Simulation summary

Q: What does DFT (PBEsol) give for Sb substituting for Zr in HfZrS4 (P21/m) (1 in 4)?
A: The ΔE$_{sub}$ is 4.82 eV.

Task: estimate the DFT (LDA) result for Ga substituting for Mg in MgHgS2 (R3m) (1 in 7).
Answer: ΔE$_{sub}$ 2.28 eV

Q: What does DFT (PBE) give for the point defect As$_\text{C}$ (next to 1 Si and 3 Ti) in TiSiC$_{2}$ (P6$_{3}$mc, no. 186) (1 of 16 replaced)?
A: The ΔE$_{sub}$ is 2.45 eV.

Task: estimate the DFT (PBE) result for B substituting for S in Pb2TeS (R-3m) (1 in 7) (remark: doubtful: it includes the strain energy of another functional's geometry).
Answer: ΔE$_{sub}$ 5.12 eV

Task: estimate the DFT (PBE) result for Br substituting for S (site 2 of 2) in Pt2S2SeTe (P3m1) (1 in 8) (remark: doubtful: it includes the strain energy of another functional's geometry).
Answer: ΔE$_{sub}$ 0.42 eV

Task: estimate the DFT (PBEsol) result for the point defect In$_\text{Ta}$ in W$_{2}$CTa (R-3m, no. 166) (1 of 7 replaced).
Answer: ΔE$_{sub}$ 0.32 eV

Q: What does DFT (PBE) give for the point defect Ge$_\text{B}$ in B$_{2}$S$_{2}$Te (I4$_{1}$md, no. 109) (1 of 12 replaced)?
A: The ΔE$_{sub}$ is 1.15 eV.

Task: estimate the DFT (LDA) result for the point defect Ag$_\text{Li}$ in LiTi$_{2}$O$_{4}$ (I4$_{1}$/amd, no. 141) (1 of 4 replaced) (remark: doubtful: it includes the strain energy of another functional's geometry).
Answer: ΔE$_{sub}$ 4.45 eV